Calculated properties

germanium (P4_32_12, #96), neutral lattice vacancy (site 2 of 2), 24-atom simulation cell, with respect to the elemental phases / DFT (PBE) / formation enthalpy 1.76 eV